Computed values

Q: What does LDA give for beta-BeO (remark: without LO-TO splitting)?
A: The maximum zone-center phonon frequency (no LO-TO splitting) is 989 1/cm.
When BeO (bromellite, P63mc) is measured, the highest zone-centre phonon is 1097 cm⁻¹ (Raman).